Simulation summary

AuGa (P-6m2) by LDA → density of states within about 0.2 eV of the Fermi level 0.278 states/eV per atom, mean Fermi velocity 11.64 10⁵ m/s
AuLu2O2 (I4/mmm) by MACE-MPA-0 (machine-learned potential) (remark: doubtful: it relaxed to a cell whose proportions differ from the given one's by over 8%) → shear modulus (Hill average) 23.47 GPa, Young's modulus (Hill average) 63.25 GPa, elastic constant C11 133.3 GPa, elastic constant C12 54.67 GPa, elastic constant C13 40.77 GPa, elastic constant C33 95.31 GPa
WMo3Se8 (P-6m2), -1.5% uniaxial strain along [11-20] by r²SCAN+D3(BJ) (remark: without LO-TO splitting) → highest zone-center phonon 358 cm-1
C2PV4Zn (P-6m2), on the lattice of V4AlC2P by PBEsol → resistivity at 300 K 31.4 μΩ cm
Co3Ga2V (Cmmm) by r²SCAN+rVV10 → theoretical band gap 0.00 eV
Ca2CdI6 (C2/m) by r²SCAN+D3(BJ) (remark: doubtful) → electron effective mass 0.41 m_e
In4GaAs4Sb (R3m) by HSE06 → volume 28.7 Å³/atom
wurtzite-stannite CdCu2Se4Si, +6.75% shear strain between [100] and [001] by PBEsol (remark: without LO-TO splitting) → highest zone-center phonon 408 cm-1